Q: What does r2SCAN give for tetragonal ZrTaGe2Sb2 (P4mm)?
A: The unscreened Drude plasma frequency ħω_p is 3.23 eV, the minimum unscreened ħω_p over polarizations is 1.64 eV, the energy of the lowest plasmon mode is 18.11 eV, the solar absorptance of an opaque sample is 51 %, the light transmittance τ_v of a 10 nm layer is 18 % and the width of the hyperbolic region is 0.00 eV.

Q: What does r2SCAN give for orthorhombic Zr2RhSi (Amm2)?
A: The unscreened Drude plasma frequency ħω_p is 3.79 eV, the minimum unscreened ħω_p over polarizations is 3.09 eV, the energy of the lowest plasmon mode is 16.42 eV, the plasmonic quality factor −ε_1/ε_2 at 633 nm is 0.10, the solar absorptance of an opaque sample is 42 % and the light transmittance τ_v of a 10 nm layer is 21 %.

Q: What does r2SCAN give for monoclinic Sc4Ga5Si2 (P2/m)?
A: The unscreened Drude plasma frequency ħω_p is 3.75 eV, the minimum unscreened ħω_p over polarizations is 3.28 eV, the energy of the lowest plasmon mode is 14.77 eV, the solar absorptance of an opaque sample is 42 %, the light transmittance τ_v of a 10 nm layer is 22 % and the width of the hyperbolic region is 0.00 eV.

Q: What does r2SCAN give for tetragonal PtAgZn2 (P4/mmm)?
A: The unscreened Drude plasma frequency ħω_p is 7.34 eV, the minimum unscreened ħω_p over polarizations is 6.65 eV, the plasmonic quality factor −ε_1/ε_2 at 633 nm is 0.97, the solar absorptance of an opaque sample is 31 %, the light transmittance τ_v of a 10 nm layer is 41 % and the width of the hyperbolic region is 0.00 eV.

Task: estimate the r2SCAN result for rhombohedral Ca3Pd2Au7 (R-3m).
Answer: unscreened Drude plasma frequency ħω_p 4.59 eV, minimum unscreened ħω_p over polarizations 4.15 eV, plasmonic quality factor −ε_1/ε_2 at 633 nm 0.52, solar absorptance of an opaque sample 33 %, light transmittance τ_v of a 10 nm layer 34 % and width of the hyperbolic region 0.00 eV

Q: What does r2SCAN give for orthorhombic SrRhPdAl5 (Imm2)?
A: The unscreened Drude plasma frequency ħω_p is 4.96 eV, the minimum unscreened ħω_p over polarizations is 4.05 eV, the energy of the lowest plasmon mode is 14.60 eV, the plasmonic quality factor −ε_1/ε_2 at 633 nm is 0.62, the solar absorptance of an opaque sample is 35 % and the light transmittance τ_v of a 10 nm layer is 35 %.

Q: What does r2SCAN give for tetragonal Y4Au5In (P4/mmm)?
A: The unscreened Drude plasma frequency ħω_p is 4.70 eV, the minimum unscreened ħω_p over polarizations is 3.81 eV, the energy of the lowest plasmon mode is 12.08 eV, the plasmonic quality factor −ε_1/ε_2 at 633 nm is 0.50, the solar absorptance of an opaque sample is 36 % and the light transmittance τ_v of a 10 nm layer is 36 %.

Q: What does r²SCAN+rVV10 give for LaYTe2 (R-3m)?
A: The unscreened Drude plasma frequency ħω_p is 5.11 eV, the minimum unscreened ħω_p over polarizations is 5.00 eV, the energy of the lowest plasmon mode is 15.13 eV, the plasmonic quality factor −ε_1/ε_2 at 633 nm is 0.38, the solar absorptance of an opaque sample is 47 % and the light transmittance τ_v of a 10 nm layer is 75 %.